First-principles data

1. Ni3 Te4 in R-3m, no. 166: DFT-HSE06 formation energy from the elements -0.2 eV/atom